DFT results

AlMoO$_{5}$Si (space group Pmc2$_{1}$) by r²SCAN → formation energy -2.67 eV/atom
BCCr$_{3}$ (space group Cmcm) by r²SCAN → formation energy -0.12 eV/atom
nickel palladium indium telluride NiPd$_{6}$InTe (space group I4/mmm) by GGA-PBEsol → formation energy -0.30 eV/atom
nickel palladium fluoride NiPd$_{2}$F$_{6}$ (space group Pbcn) by r2SCAN+U → formation energy -1.70 eV/atom
Ba8Sc2Cr4Hf5V2As2O20 (space group P4/mmm) by GGA-PBEsol → formation energy -2.72 eV/atom
IrSbTe$_{4}$ (space group P1) by r2SCAN+rVV10 → formation energy -0.10 eV/atom
strontium iron ruthenium silicide Sr$_{2}$Fe$_{3}$RuSi$_{4}$ (space group P1) by r²SCAN → formation energy -0.37 eV/atom
Ca5GeP2 (space group P21/c) by r²SCAN → formation energy -1.08 eV/atom
YAu3O6 (space group I41/a) by r²SCAN → formation energy -1.12 eV/atom
epsilon1-Cu3Ge (space group Pmmn), no spin by r²SCAN → formation energy 0.01 eV/atom
indium aluminum oxide InAlO (space group Pm) by r²SCAN → formation energy -1.76 eV/atom
ordered Zr$_{0.5}$Ti$_{0.5}$O$_{2}$ (space group P2/c) by r²SCAN → formation energy -3.53 eV/atom; vs observed: ZrTiO4 (Pbcn): formation enthalpy = -2024.1 kJ/mol (298 K)